DFT results

Si(100)-(2×1), with one F on each dimer atom, etch step (*Si)SnF3 + HF(g) → *SiH + SnF4(g) (HF breaking the last Sn-Si back bond; once the site has reacted with 2 F2; Sn in place of the reacting Si atom), 1.18 nm² cell | r²SCAN+rVV10 (remark: not checked against measurements) | adsorption energy before reaction (negative if bound): -0.49 eV
3C-SiC (F-43m, no. 216), Bi_Si, Δμ_i = 0 for all elements, relative to the elemental phases | rev-vdW-DF2 with HSE06 band edges (remark: not converged with the cell's size; not checked against measurements) | formation energy with Fermi level in mid gap: 5.04 eV | most stable charge with Fermi level in mid gap: 1 e
NiCp2 adsorbed on Ru(0001), with a quarter layer of O in hcp hollows (2×2), 0.99 intact molecules per nm² | r²SCAN+rVV10 (remark: partly dissociated, with a bond stretched by over 18%) | shortest bond from adsorbate C to surface Ru: 2.22 Å | shortest bond from adsorbate H to surface Ru: 2.02 Å | shortest bond from adsorbate Ni to surface O: 1.97 Å | largest change in Ni-C bond length on adsorption: 1.478 Å | largest change in C-C bond length on adsorption: -0.055 Å | largest change in C-H bond length on adsorption: 0.032 Å
SiI₃CH₂CHCH₂(ads) → CH₂CHCH₂(ads) + SiI₃(ads) on IrSi(011) with Si termination, axes b < a < c | harmonic transition-state theory on r²SCAN+rVV10//rev-vdW-DF2 (remark: the same calculation in rev-vdW-DF2 missed its lab check on barriers) | log10 of the forward rate constant in s⁻¹ (200 °C): 3.1 | log10 of the forward rate constant in s⁻¹ (300 °C): 5.0 | log10 of the forward rate constant in s⁻¹ (400 °C): 6.4 | log10 of the backward rate constant in s⁻¹ (300 °C, per site at unit coverages): -9.6 | log10 of the reaction probability per collision from the gas (300 °C): 0.0
gas-phase reaction AlH(CH3)F → Al(CH2)F + H2 | PBE0-D3(BJ) (remark: the same calculation in ωB97M-V missed its lab check on main-group barriers; the saddle lies below the separated products) | activation enthalpy at 298 K (one step): 306.4 kJ/mol | activation entropy at 298 K and 1 bar (one step): -11 J/(mol K)
amorphous gallium zinc oxide (1:2 Ga:Zn) with one O replaced by F, O site with d(O–Ga) = 1.89 Å and d(O–Zn) = 1.96, 2.01, 2.02 Å in the defect-free cell, ε_F at CBM, μ = ½E(F₂) and ½E(O₂) | HISS (remark: a learned potential made the glass; not checked against measurements; one site in one model) | formation energy (charge +1): -0.31 eV
elementary step NH₃* + O* → NH₂* + OH* on Al/Ir-terminated IrAl(110) | r²SCAN+rVV10//rev-vdW-DF2 (remark: not checked against measurements) | reaction energy (each species adsorbed separately): 0.19 eV
OH-terminated amorphous HfO₂ (6.7 OH nm⁻²), reaction Mo(CO)6 → Mo(CO)5* + CO, cell footprint 1.19 nm² | rev-vdW-DF2//r²SCAN+rVV10 (remark: not checked against measurements; one patch of a glass that a learned potential made) | reaction energy (from the separated reactants to the adsorbed products): 0.03 eV | reaction energy (from the separated reactants to the separated products): 0.28 eV | desorption energy of the gaseous product: 0.26 eV
free-standing (101) slab of polar orthorhombic (Pca21) ZrO₂ with 8 cation layers, slab at -1.5% equibiaxial strain, polar axis along [001], coverage of 1 OH⁻ (positive face) and 1 H⁺ (negative face) per 36 Å² | r²SCAN+rVV10 (remark: not checked against measurements) | change from the bulk in the spacing between cation layers 7 and 8 (counted from the polarization's positive face): -9.5 %
host In-O bond close to the interface of an amorphous Al₂O₃ film on amorphous In₃GaZn₂O₈, 3.3 Å into the amorphous In3GaZn2O8 from interface 2, total charge 0, reaction: among the atoms of In-O + HF, a step that breaks Zn-O and O-H and forms Zn-O, Zn-O and O-H | RPBE + transition-state theory with a kT/h prefactor (remark: one path at one site in one model; a more direct path may be much lower; not checked against measurements) | log10 of the zero-point-corrected forward rate per second (at 125 °C): 0.3 | log10 of the zero-point-corrected forward rate per second (at 400 °C): 5.7 | log10 of the zero-point-corrected reverse rate per second (at 125 °C): -1.9 | log10 of the zero-point-corrected reverse rate per second (at 400 °C): 4.4
m-HfO₂ (space group P21/c) with substitutional Ta at 3.12% of cation sites and N at 1.56% of anion sites, 0 GPa, Hf₃₁TaO₆₃N quasirandom supercell, single configuration | r2SCAN (remark: not checked against measurements) | shortest edge of the pseudocubic cell: 5.110 Å | middle edge of the pseudocubic cell: 5.175 Å | longest edge of the pseudocubic cell: 5.296 Å
CO on Mo(321), 1.11 nm² of surface per periodic cell | rev-vdW-DF2 (remark: the surface itself rearranges; at best metastable in rev-vdW-DF2; a forced packing, past saturation; may be far too high, as forms that rebuild the surface were set aside) | work function (19.8 per nm²): 6.21 eV | mean Bader charge per adsorbate (19.8 per nm²): -0.50 e